Simulation summary

Within HSE06 ΔSCF on r²SCAN+rVV10 geometries, a surface Ga atom (bonded to 3 N, and to Cl of the adsorbate; level with the adsorbate-free surface's top heavy atom) beside reacted HCl (split into Cl (on Ga) and H (on N)) on GaN(10-10) (clean surface) (1.01 nm⁻² coverage) (remark: its lab check passed, but had no case like this; other products may be lower) is found to have a core-level Ga 2p3/2 binding-energy shift (relative to the substrate's own line) of 0.62 eV.
A surface Ga atom (bonded to 3 O, and to Cl of the adsorbate; 0.2 Å below the adsorbate-free surface's top heavy atom) beside reacted HCl (split into Cl (on Ga) and H (on O)) on bare (010) face of beta-Ga2O3 (0.73 nm⁻² coverage) was studied in r²SCAN ΔSCF on r²SCAN+rVV10 geometries (remark: its lab check passed, but had no case like this; the surface is metastable, as it has a lower form; other products may be lower), where its core-level Ga 2p3/2 binding-energy shift (relative to the substrate's own line) equals 0.00 eV, its initial-state part of the Ga 2p3/2 shift (relative to the substrate's own line) equals 0.04 eV and its final-state (screening) part of the Ga 2p3/2 shift (relative to the substrate's own line) equals -0.04 eV.
A surface Ga atom (bonded to 3 As, and to N of the adsorbate; 0.2 Å below the adsorbate-free surface's top heavy atom) beside intact adsorbed Ta(NMe2)5 on GaAs(110) (clean surface) (0.74 nm⁻² coverage) was studied in r²SCAN ΔSCF on r²SCAN+rVV10 geometries (remark: its lab check passed, but had no case like this), where its core-level Ga 2p3/2 binding-energy shift (relative to the substrate's own line) equals -0.17 eV, its initial-state part of the Ga 2p3/2 shift (relative to the substrate's own line) equals -0.45 eV and its final-state (screening) part of the Ga 2p3/2 shift (relative to the substrate's own line) equals 0.28 eV.